Al₄RuNi₃ (P4/mmm, tetragonal) was studied in r2SCAN, where its CIELAB lightness L* equals 76, its color coordinate a* equals -5, its color parameter b* equals 4 and its chroma C* equals 6.
Ga₂NiTi₃N (Fd3̄m, cubic) was studied in r2SCAN, where its minimum titanium–nitrogen bond distance d_min equals 2.11 Å and its minimum nickel–gallium bond distance d_min equals 2.44 Å.
Y2PdAg3 (Pmm2) was studied in r2SCAN, where its unscreened intraband plasma energy equals 4.77 eV, its smallest principal Drude plasma energy ħω_p equals 3.71 eV, its lowest plasmon frequency equals 10.43 eV, its −Re(ε)/Im(ε) at a wavelength of 633 nm equals 1.0, its solar absorptance of an opaque sample equals 34 % and its daylight transmittance of a 10 nm film equals 43 %.
Within r2SCAN, the 99Ru Mössbauer effect in Ga₂IrRu (P4/mmm, tetragonal) is found to have a δIS (Ru, rel. to Ru metal) of -0.64 mm/s, a signed quadrupole coupling constant (QCC) of Ru of -0.33 mm/s, a principal component of the electric field gradient at the ruthenium site of -4.30 ×10²¹ V/m² and a Ru quadrupolar asymmetry parameter ηQ of 0.00.
CuInZrTe2Se (Cmcm) was studied in HSE06, where its calculated bandgap equals 0.13 eV.
FeIr (I41/amd) was studied in r2SCAN, where its minimum iron–iridium bond distance d_min equals 2.60 Å.
Within r²SCAN+rVV10, C₂H₉N₄O₅P (P1̄, triclinic) is found to have an elastic tensor component C44 of 4.5 GPa, an elastic tensor component C55 of 4.9 GPa, an elastic tensor component C66 of 13.8 GPa, an elastic tensor component C14 of 3.1 GPa, an elastic tensor component C15 of 2.2 GPa and an elastic tensor component C16 of 7.2 GPa.
Within r²SCAN+rVV10, magnesium iodide (R3̄m, rhombohedral) is found to have a number of 5p electrons per iodine atom in filled states of 5.6 and a centre of gravity of the occupied I 5p states with respect to the top of the valence band of -1.52 eV.
Within r2SCAN, PdU2S4 (Fdd2) is found to have a Pd atomic magnetic moment μ(Pd) of -0.08 μB and a U atomic magnetic moment μ(U) of 1.94 μB.
Within r2SCAN, Al₄AuYSi₂ (R3̄m, rhombohedral) is found to have an elastic tensor component C11 of 178 GPa, an elastic tensor component C12 of 66.7 GPa, an elastic tensor component C13 of 50.1 GPa, an elastic tensor component C33 of 165 GPa, an elastic tensor component C44 of 54.7 GPa and an elastic tensor component C14 of 12.5 GPa.
Ba2NiBi5 (I4mm) was studied in r²SCAN+rVV10, where its ε2^inter(0.5 eV) equals 59, its ε2^inter(0.75 eV) equals 41, its ε2^inter(1 eV) equals 51, its ε2^inter(1.25 eV) equals 31, its ε2^inter(1.5 eV) equals 22 and its ε2^inter(2 eV) equals 14.
Within r2SCAN, ZnCu₄Pt₅ (P4/mmm, tetragonal) is found to have an elastic tensor component C11 of 326 GPa, an elastic tensor component C12 of 144 GPa, an elastic tensor component C13 of 188 GPa, an elastic tensor component C33 of 228 GPa, an elastic tensor component C44 of 95.2 GPa and an elastic tensor component C66 of 57.0 GPa.